Within HSE06 ΔSCF on r2SCAN+rVV10 geometries, an Al atom (in AlCl2; bonded to 2 Cl, and to 3 O of the surface) of the adsorbed product of the step O-H* + AlCl3 → O-AlCl2* + HCl on hydroxylated α-Al2O3(0001), with 15.3 bridging OH per nm² (coverage 0.73 per nm²) (remark: its lab check passed, but had no case like this; the product may have lower forms) is found to have a core-level Al 2p3/2 binding-energy shift (relative to the substrate's own line) of 1.20 eV.